Simulation summary

tetragonal HfZrO4(001) slab (space group I41md), terminated by 2 O over HfZr / DFT (r2SCAN) / surface energy averaged over both terminations 1.43 J m-2 / E − E_VBM of occupied surface states 0.70 eV / onset of empty surface states below the bulk CB edge 0.12 eV / mean direction-averaged surface stress (tensile positive) 2.5 N/m
monoclinic Mn3CoB4(012) slab (space group Pm), terminated by 2 B over MnCo and, on the other side, terminated by 2 B over 2 Mn / DFT (r2SCAN) / surface energy averaged over both terminations 2.12 J m-2 / mean direction-averaged surface stress (tensile positive) 3.2 N/m
Mn4As3 (space group C2/m), (100) surface, ending in half a plane of Mn over As and, on the other side, ending in half a plane of Mn over Mn and As / DFT (r2SCAN) / surface energy averaged over both terminations 1.19 J m-2 / mean direction-averaged surface stress (tensile positive) -0.2 N/m
cubic NdNi4Cd(111) slab (space group F-43m), terminated by Ni over Nd and, on the other side, terminated by Cd over 3 Ni / DFT (r2SCAN) / surface energy averaged over both terminations 1.75 J m-2 / mean direction-averaged surface stress (tensile positive) 2.2 N/m
hexagonal LaAuSn(0001) slab (space group P63mc), terminated by a half layer of La over Au and, on the other side, terminated by a half layer of La over Sn / DFT (r2SCAN) / surface energy averaged over both terminations 1.13 J m-2 / mean direction-averaged surface stress (tensile positive) 0.8 N/m
thiospinel CoRh2S4(311) slab (space group Fd-3m), terminated by Rh over 3 S and, on the other side, terminated by 3 S over S / DFT (r2SCAN) / surface energy averaged over both terminations 1.11 J m-2 / mean direction-averaged surface stress (tensile positive) 0.4 N/m
monoclinic Sr2MgReO6(20-1) slab (space group C2/m), terminated by Mg over SrO2 and, on the other side, terminated by SrO2 over O / DFT (r2SCAN) / surface energy averaged over both terminations 1.39 J m-2 / mean direction-averaged surface stress (tensile positive) -0.3 N/m
hexagonal LaMg2(10-11) slab (space group P63/mmc), terminated by 2 Mg over Mg and, on the other side, terminated by La over LaMg / DFT (r2SCAN) / surface energy averaged over both terminations 0.89 J m-2 / mean direction-averaged surface stress (tensile positive) 0.5 N/m
orthorhombic Ba3LaTe4(010) slab (space group Cmmm), terminated by Te over 2 Ba and, on the other side, terminated by BaLaTe2 over Te / r2SCAN+rVV10 / surface energy averaged over both terminations 0.44 J m-2 / mean direction-averaged surface stress (tensile positive) 0.5 N/m
Cu2GaAlTe4 (space group I-42m), (101) surface, ending in half a plane of Ga over Te / r2SCAN+rVV10 / surface energy averaged over both terminations 0.69 J m-2 / onset of empty surface states below the bulk CB edge 0.41 eV / mean direction-averaged surface stress (tensile positive) 0.8 N/m
VIrGe (space group F-43m), (311) surface, ending in Ir over Ge and, on the other side, ending in V over Ge / DFT (r2SCAN) / surface energy averaged over both terminations 2.61 J m-2 / mean direction-averaged surface stress (tensile positive) 1.5 N/m
ZrCo3B2 (space group R-3m), (11-20) surface, ending in B over 2 B and, on the other side, ending in Zr3Co3 over B / DFT (r2SCAN) / surface energy averaged over both terminations 2.90 J m-2 / mean direction-averaged surface stress (tensile positive) 1.3 N/m
orthorhombic In4AsP3(001) slab (space group Amm2), terminated by a half layer of In over 2 P and, on the other side, terminated by a half layer of In over AsP / r2SCAN+rVV10 / surface energy averaged over both terminations 1.02 J m-2 / mean direction-averaged surface stress (tensile positive) 0.3 N/m
orthorhombic MgZnS2(110) slab (space group Pna21), terminated by MgS over ZnS and, on the other side, terminated by MgS over MgS / DFT (r2SCAN) / surface energy averaged over both terminations 0.61 J m-2 / mean direction-averaged surface stress (tensile positive) 0.1 N/m
tetragonal Rb2SnTe5(110) slab (space group I4/mcm), terminated by a half layer of Rb over Te / r2SCAN+rVV10 / surface energy averaged over both terminations 0.30 J m-2 / mean direction-averaged surface stress (tensile positive) 0.1 N/m
rhombohedral ZnGeAs2(10-11) slab (space group R3m), terminated by As over Ge and, on the other side, terminated by Zn over As / DFT (r2SCAN) / surface energy averaged over both terminations 0.83 J m-2 / mean direction-averaged surface stress (tensile positive) 2.2 N/m
orthorhombic Pr2Ni2Sn(101) slab (space group Immm), terminated by Sn over Pr and, on the other side, terminated by Pr over 2 Ni / DFT (r2SCAN) / surface energy averaged over both terminations 1.29 J m-2 / mean direction-averaged surface stress (tensile positive) 1.3 N/m
orthorhombic La2Ag3Ga(010) slab (space group Pmm2), terminated by LaAg2 over LaAgGa and, on the other side, terminated by LaAgGa over LaAg2 / DFT (r2SCAN) / surface energy averaged over both terminations 1.10 J m-2 / mean direction-averaged surface stress (tensile positive) 1.1 N/m
antiperovskite Sc3InC(110) slab, terminated by 2 Sc over ScInC and, on the other side, terminated by ScInC over 2 Sc / DFT (r2SCAN) / surface energy averaged over both terminations 2.23 J m-2 / mean direction-averaged surface stress (tensile positive) 0.8 N/m
YCo5 (space group P6/mmm), (10-11) surface, ending in YCo2 over Co and, on the other side, ending in Co over Co and Co / DFT (r2SCAN) / surface energy averaged over both terminations 2.14 J m-2 / mean direction-averaged surface stress (tensile positive) 1.2 N/m
hexagonal Mn2P(0001) slab, terminated by Mn3P2 over Mn3P and, on the other side, terminated by Mn3P over Mn3P2 / DFT (r2SCAN) / surface energy averaged over both terminations 1.62 J m-2 / mean direction-averaged surface stress (tensile positive) 0.1 N/m
chalcopyrite MgSiP2 (space group I-42d), (101) surface, ending in half a plane of P over Mg / DFT (r2SCAN) / surface energy averaged over both terminations 1.08 J m-2 / E − E_VBM of occupied surface states 0.61 eV / mean direction-averaged surface stress (tensile positive) 1.7 N/m
Mn3CrO6 (space group R-3), (11-20) surface, ending in O over Mn / r2SCAN+U / surface energy averaged over both terminations 1.22 J m-2 / E − E_VBM of occupied surface states 0.23 eV / onset of empty surface states below the bulk CB edge 0.11 eV / mean direction-averaged surface stress (tensile positive) -0.5 N/m
Nb6Co16Si7 (space group Fm-3m), (111) surface, ending in 3 Si over Co and, on the other side, ending in Co over 3 Co / DFT (r2SCAN) / surface energy averaged over both terminations 2.68 J m-2 / mean direction-averaged surface stress (tensile positive) 2.0 N/m